Computed values

With PET-OMat-S+D3(BJ) (machine-learned potential), we obtain for Al4Sb3P (space group P-43m) (-2% biaxial strain in the (001) plane) a lowest optical-branch frequency at the BZ center (negative for an imaginary mode) of 56.93 cm^-1.

Calculations on In₂S₂Te (space group I4/mmm, No. 139) with PET-OMat-S (machine-learned potential) (remark: doubtful: it relaxed to a cell whose proportions differ from the given one's by over 8%) yield a lowest optical-branch frequency at the BZ center (negative for an imaginary mode) of 28.45 cm^-1.